Task: estimate the r2SCAN+rVV10 result for Bi3Pb4 (0001) [P6_3/m, hexagonal].
Answer: surface energy γ 0.43 J/m²

Q: What does HSE06 give for Ta2MgN4 [Cmcm, orthorhombic]?
A: The cell volume per atom is 11.0 Å³/atom.

Q: What does anisotropic Eliashberg theory in r2SCAN give for Nb2Ti3C3N2 [P6_3mc, hexagonal]?
A: The superconducting transition temperature from anisotropic Eliashberg theory in r2SCAN, including any correction for spin-orbit coupling is 4.8 K.

Task: estimate the r2SCAN result for Fe2ZnGa5 [P42/m].
Answer: net magnetic moment μ 0.00 μ_B/atom